1. WTa in Cmmm, (100) surface, t_film = 9.6 Å: EAM (force field) surface energy 2.65 J/m2
2. TlNi₂S₂ in I4/mmm, (100) surface, t_film = 5.6 Å: DFT-PBEsol surface energy 0.55 J/m2
3. CuPt-ordered Ga2PAs in R3m, (11-20) surface, 7.8 Å film: DFT (LDA) (remark: doubtful: it includes the strain energy of another functional's geometry) surface energy 0.86 J/m2
4. Ni₂Ge₃ in P3̄m1, (101̄0) surface, t_film = 10.5 Å: DFT-PBE surface energy 0.96 J/m2